Computed values

r2SCAN+rVV10 gives the band of the O-H stretch of weakly hydrogen-bonded OH bonded to Si (the highest in wavenumber of 3 such; one mode per cell) at the reacting site after the step O-H* + HfCp2Cl2 → O-Hf(C5H5)2Cl* + HCl on hydroxylated α-cristobalite SiO₂(101) (single silanols, 4.9 OH/nm²) (lateral cell size 1.6 nm²) (remark: the product may have lower forms) an average bond length for the stretching mode of 0.962 Å, a Cartesian harmonic force constant k coupling the two atoms along their bond of 49.3 eV/Å² and a hydrogen-bonded H···C separation of 2.52 Å.

r2SCAN+rVV10 predicts that the band of the Si-O stretch of O bonded to Hf and Si (mixed with the bend of OH bonded to Si; one mode per cell) at the reacting site after the step O-H* + HfCl4 → O-HfCl3* + HCl on Si(111) with each topmost Si atom capped by a single OH group (lateral cell size 1.2 nm²) (remark: an idealized termination; the product may have lower forms) has an average bond length for the stretching mode of 1.646 Å, a Cartesian harmonic force constant k coupling the two atoms along their bond of 23.1 eV/Å² and a relative weight of the specified vibration in the band of 42 %.